Computed values

1. InGd [P4/mmm], (1 0 1) face: DFT-r2SCAN specific surface energy 0.94 J m-2
2. Cu2Ga2TeS3 [C2], (11-1) surface: DFT-r2SCAN specific surface energy 0.44 J m-2
3. Al5La9S21 [P6_3], (10-12) face: DFT-r2SCAN specific surface energy 0.75 J m-2
4. InIr [C2/m], (0 1 0) face: DFT-r2SCAN specific surface energy 1.32 J m-2
5. Zr3SnN2 [P63/mmc], (20-23) surface: DFT-r2SCAN specific surface energy 1.64 J m-2
6. SnRh15Y16 [Fm-3m], (3 1 1) face: DFT-r2SCAN specific surface energy 1.43 J m-2
7. TcIn7Ag8Te8Se8 [C2], (1 1 -1) face: r2SCAN+rVV10 (remark: may be polar) specific surface energy 0.45 J m-2
8. palmierite-type Nb2Ba3O8, (01-15) face: DFT-r2SCAN specific surface energy 0.63 J m-2
9. NiFeAs4 [P2/m], (1 1 0) face: DFT-r2SCAN specific surface energy 0.94 J m-2
10. Cu6Ge [R-3m], (10-11) face: DFT-r2SCAN specific surface energy 1.47 J m-2
11. Fe2TbGeN [Cmcm], (1 1 0) face: DFT-r2SCAN specific surface energy 1.88 J m-2
12. AgMgGaTe3 [Cc], (110) surface: r2SCAN+rVV10 specific surface energy 0.48 J m-2
13. Hf3MnFe8 [R3m], (10-11) surface: DFT-r2SCAN specific surface energy 2.49 J m-2
14. HgCe3O [Pm-3m], (2 1 1) face: r2SCAN+rVV10 specific surface energy 1.20 J m-2
15. Hf3CuO [Cmcm], (001) surface: DFT-r2SCAN specific surface energy 1.92 J m-2
16. CaYO4 [Cm], (1 1 -1) face: DFT-r2SCAN (remark: may be polar) specific surface energy 0.73 J m-2
17. CdPtSm [P-62m], (10-11) face: DFT-r2SCAN specific surface energy 1.14 J m-2
18. sodium ditellurite (Na2Te2O5) [C2/c], (1 1 0) face: DFT-r2SCAN (remark: perhaps lowered by a distortion) specific surface energy 0.28 J m-2
19. ZnNiLa [P-62m], (21-30) face, NSP calculation: DFT-r2SCAN specific surface energy 1.09 J m-2
20. Al2Ga2Sr [I4/mmm], (1 1 0) face: DFT-r2SCAN specific surface energy 0.90 J m-2
21. Sn4GeTe4Se [R3m], (11-20) surface: r2SCAN+rVV10 specific surface energy 0.41 J m-2
22. AlCo2Lu2 [Immm], (1 1 2) face: DFT-r2SCAN specific surface energy 1.50 J m-2
23. Zn2SiSe4 [I-4], (1 2 3) face: r2SCAN+rVV10 specific surface energy 0.73 J m-2
24. SnMgK2Te4 [I-42m], (1 1 0) face: DFT-r2SCAN specific surface energy 0.20 J m-2